Simulation summary

We ran r2SCAN on Li3B5O9 [#4] and found that its crystal density is 2.98 g/cm³, its decomposition energy (negative if stable) is 52 meV/atom and its atomization energy per atom is 6.13 eV/atom.

When HfCu2Si2 [#139] is calculated with PBEsol, the crystal density is 8.67 g/cm³ and the electronic DOS g(EF) is 0.24 per eV per atom.

We ran r2SCAN+rVV10 on AgPbSeF [#129] and found that its crystal density is 8.63 g/cm³, its decomposition energy (negative if stable) is 0 meV/atom and its atomization energy per atom is 3.65 eV/atom.

We ran r2SCAN on Ca3Ag3AuP2 [#189] and found that its crystal density is 6.26 g/cm³, its atomization energy per atom is 3.53 eV/atom and its electronic DOS g(EF) is 0.525 per eV per atom.

When Ca2ScSbO6 [#146] is calculated with r2SCAN, the crystal density is 4.60 g/cm³, the decomposition energy (negative if stable) is 24 meV/atom and the atomization energy per atom is 5.72 eV/atom.

We ran r2SCAN on Ca5Pd2 [#15] and found that its crystal density is 3.26 g/cm³, its decomposition energy (negative if stable) is -5 meV/atom, its atomization energy per atom is 3.14 eV/atom and its electronic DOS g(EF) is 0.57 per eV per atom.

When Nb3PdAu [#107] is calculated with r2SCAN, the crystal density is 11.23 g/cm³, the decomposition energy (negative if stable) is -6 meV/atom, the atomization energy per atom is 5.61 eV/atom and the electronic DOS g(EF) is 0.52 per eV per atom.

We ran r2SCAN+rVV10 on LaSI [Pbca] and found that its crystal density is 5.19 g/cm³, its decomposition energy (negative if stable) is -17 meV/atom and its atomization energy per atom is 5.14 eV/atom. Experimentally, LaSI (Pbca) has a density of 5.18 g/cm³ (orthorhombic, X-ray density).